Crystal; Space group; System; Method; V/N [Å^3/atom]
hexagonal GaCr8Ge3C4; P63/mmc; -; r2SCAN; 11.7
orthorhombic Zn2O; Cmc21; -; r2SCAN; 12.9
NbO(SeO3)F; P21/c; -; r2SCAN+rVV10; 14.4
rhombohedral VAgI3; R3c; -; r2SCAN+U+rVV10; 30.9
orthorhombic Zn3Cu2O4; Pmc21; -; r2SCAN; 12.0
rhombohedral Cu12GeV4S16; R3m; -; r2SCAN; 19.3
monoclinic RuSnNi2O6; C2; -; r2SCAN+U+rVV10; 11.3
monoclinic Sc2Mn2Se5; P2/c; -; r2SCAN+rVV10; 21.9
orthorhombic NbTi3Ge2; Amm2; -; r2SCAN; 16.4
triclinic MoCrBaTe4; P-1; -; r2SCAN; 31.3
monoclinic Sc3LaO6; P21/c; spin-paired calculation; r2SCAN+rVV10; 12.8
trigonal PdGeTeO6; P312; -; r2SCAN; 11.4